Q: What does HISS give for the La-decorated O vacancy (2 adjacent Hf replaced with 2 La) in the vicinity of the a-HfO2-on-a-SiO2 interface (a-HfO2 side of interface 1, d = 1.2 Å) (remark: one site in one model; the glass itself may hold the carrier; the same calculation in HSE06 missed its lab check)?
A: The (-1/-2) charge transition level above the VBM of amorphous HfO2 is 6.20 eV.

Task: estimate the HSE06 result for complex of one oxygen vacancy and 2 hydrogen atoms near the a-HfO2/a-Al2O3 interface (a-Al2O3 side of interface 1, d = 0.1 Å) (remark: one site in one model; the passivant doesn't stay bonded at the defect; the defect moves or rebonds away from this site; a nearby site is lower; a lower state of another sort isn't counted; its depth differs with its charge; this method missed its lab check).
Answer: (+4/+2) charge transition level above the VBM of amorphous HfO2 3.33 eV